Computed values

formula, case, theory, remark, initial-state contribution to the Zn 1s binding energy shift from the average over Zn atoms in the defect-free film [eV]
amorphous InGaZnO4 (cooled at 3 K/ps), "Zn atom (neighbours O at 1.89, 1.91, 1.98 and 2.09 Å; nearest metal Zn at 2.68 Å), defect-free, quenched sample 2", r2SCAN meta-GGA, not checked against measurements; a learned potential made the glass, -0.45